DFT results

Compound  Symmetry  Case  Functional  Remark  Result
ZnGaInO4  P2/m, monoclinic  Re on the Ga site, with its cations ordered, net spin 1 μB at charge +3 and 2 μB at charge +2  HISS  from an extrapolated curve; such barriers missed their lab check, and real ones can be far lower  classical hole capture barrier at charge +2 from the configuration coordinate diagram 0.03 eV
bare anatase TiO2(101) slab  -  ordered monolayer of the carboxylic acid C9H18O2 (R-COOH → RCOO* + H*, R = octyl, H* on a surface anion), 5.17 molecules per nm², 2 per cell  rev-vdW-DF2  not checked against measurements  per-molecule reaction energy ΔEr (from the uncoated surface and gaseous reactant, ΔEr < 0 favorable) -1.80 eV; area-normalised energy of reaction between the uncoated substrate and the vapour (negative when exothermic) -9.3 eV/nm²
α-quartz SiO2  P3221, trigonal  C–C defect pair (C_O–C_Si), charge 0, atom: Si with 3 O at 1.62 to 1.64 Å and 1 C at 1.88 Å, 1.3 Å from the defect  HSE06 ΔSCF on r²SCAN geometries  such values missed their lab check; the frozen core may make Si's shifts 10 to 20% too large  Si 2p binding energy shift with respect to the pristine bulk -0.50 eV
the gas-phase dissociative ionization e⁻ + MoCp2H → MoCpH + Cp⁺ + 2 e⁻  -  -  ωB97M-V//ωB97X-D3(BJ)  not checked against measurements; a ground state's spin is unsure  thermochemical onset at 0 K 13.25 eV
rhombohedral YOF  R-3m  interstitial C  r²SCAN with HSE06 band edges  a lower state may be missing; an unsure finite-size correction; the host's gap may be too narrow  charge-state transition level (4+/2+) referenced to the VBM 2.53 eV; charge-state transition level (4+/2+) under the CBM 4.11 eV
the reaction SiH4* → SiH3* + H* on Mo(110) precovered with 10.7 F per nm²  -  1.12 nm² cell  rev-vdW-DF2  the layer has a lower arrangement that the search missed; the layer rearranges into a higher form than its reference, and a lower one may exist  d(Si–H) at the transition state for the bond being cleaved 2.01 Å; TS imaginary mode frequency with a frozen slab (absolute value) 325 cm⁻¹; Q_ads^TS (Bader, net) -0.39 e
zinc-blende GaAs  F-43m  interstitial Na  HSE06 + a hydrogenic model with r²SCAN's band mass  a lower state may be missing; spin-orbit coupling matters here, and is left out; this method missed its lab check  charge-state transition level (+/0) referenced to the VBM 1.36 eV; charge-state transition level (+/0) under the CBM 0.00 eV
CaZrO3 with the perovskite structure  -  (001) film at 0% biaxial strain, space group Pnma, pseudocubic axes a ≤ b, single domain at 0 K and fixed strain  DFT-LDA  not checked against measurements  static relative permittivity εr (lowest principal value) 27.2; middle eigenvalue of the static dielectric tensor 28.6; largest eigenvalue of the static dielectric tensor 57.6
gaseous Zr(OH)3  -  name: trihydroxozirconium  binary-encounter-Bethe (BEB) theory on Hartree-Fock orbitals with an ωB97M-V threshold  not checked against measurements; Hartree-Fock's electronic state may differ from DFT's  σ_ion (total, electron impact, 8 eV) 0.307 Å²; σ_ion (total, electron impact, 10 eV) 0.688 Å²; σ_ion (total, electron impact, 12 eV) 0.992 Å²; σ_ion (total, electron impact, 15 eV) 1.83 Å²; σ_ion (total, electron impact, 20 eV) 3.69 Å²; σ_ion (total, electron impact, 30 eV) 6.47 Å²
star-C4 adsorbed on Si-terminated tetragonal MoSi2(112)  -  star-C4: three bare carbon atoms around a fourth  r²SCAN+rVV10//rev-vdW-DF2  the same calculation in rev-vdW-DF2 missed its lab check; the surface itself rearranges  formation energy with CH4(g) and H2(g) as reference states 8.51 eV
Cr_i (intralayer) in free-standing monolayer 2H-WSe2  -  -  r²SCAN+rVV10  -  most stable charge state for EF at midgap 0.00 e
an isolated pair of neutral Y and Sb atoms  -  lowest electronic state found, relative to the separate atoms  scalar-relativistic LDA  not checked against measurements  pair potential V(r) at r = 0.3 Å 11563.1 eV; pair potential V(r) at r = 0.35 Å 7933.7 eV; pair potential V(r) at r = 0.4 Å 5461.5 eV; pair potential V(r) at r = 0.45 Å 3882.1 eV; pair potential V(r) at r = 0.5 Å 2863.1 eV; pair potential V(r) at r = 0.6 Å 1658.5 eV
interfacial S in the Cu(111)/Ti-TiN(111) coincidence interface (Ti-terminated TiN)  -  substituting on the most compressed Cu site, one solute atom per 0.66 nm², matched at 4:3 surface cells, rotated by 30°, TiN strained by -2.4% and -2.4%  r²SCAN  not checked against measurements; an idealized interface, with no sites tried inside the TiN  impurity segregation energy with respect to the substitutional position in bulk Cu (negative = attractive) -0.04 eV
gas-phase dissociation GeMe(vinyl) → GeMe + C2H3  -  -  CCSD(T)//ωB97X-D3(BJ)  not checked against measurements  0 K bond dissociation energy 3.21 eV
wurtzite AlN containing 33.3 at.% chromium relative to total cations  -  stress-free, one quasi-random Al32Cr16N48 cell  r²SCAN+rVV10  the same calculation in HSE06 missed its lab check; a structure has almost no gap, so the k-mesh may be too coarse  calculated bandgap (counting any defect levels) 0.1 eV
gas-phase reaction HfCl3(OH) → HfCl3 + OH  -  -  a collision-limit estimate on r²SCAN-D4//PBE0-D3(BJ)  not checked against measurements  upper bound on log10(k∞/s⁻¹) at 200 °C -42.7; upper bound on log10(k∞/s⁻¹) at 300 °C -32.3; upper bound on log10(k∞/s⁻¹) at 400 °C -25.0